DFT results

crystal & symmetry & theory & remark & excess enthalpy over a mechanical mixture of R3̄ Au₅CuSn₆ and R3̄ Ag₅CuSn₆ [meV/atom] \\
\hline
Ag3Au2CuSn6 & R-3 & PBEsol & doubtful: the cell and its end members may not have kept one structure & -15.19 \\